Calculated properties

We ran MACE-MPA-0 (machine-learned potential) on Mg2Ge4S3Se3 [Cm] and found that its volume is 22 Å³ per atom.
When TaWV$_{2}$S$_{8}$ [No. 25] is calculated with HSE06+D3(BJ), the volume is 17 Å³ per atom.
We ran HSE06 on Sc$_{2}$HfIn$_{3}$ [No. 123] and found that its volume is 22 Å³ per atom.
When ordered Sn$_{0.4375}$Si$_{0.5625}$ [No. 160] is calculated with PET-OMAD-S (machine-learned potential), the volume is 26 Å³ per atom.
We ran SOGGA on ordered SnS$_{0.25}$Se$_{0.25}$Te$_{0.5}$ [No. 160] and found that its volume is 27 Å³ per atom.
When Ta$_{8}$Si$_{3}$C [No. 89] is calculated with MACE-MPA-0 (machine-learned potential), the volume is 16 Å³ per atom.
We ran SevenNet-0 (machine-learned potential) on Pb3Sn3Se2Te4 [C2/m] (-1.5% biaxial strain in the (010) plane) and found that its volume is 32 Å³ per atom.
We ran PBEsol on HfNb$_{2}$N [No. 129] and found that its volume is 15 Å³ per atom.